Computed values

When the (11-20) Zn2SSe surface in P3m1 (3.9 Å slab) is calculated with RPBE, the ionisation energy is 6.08 eV.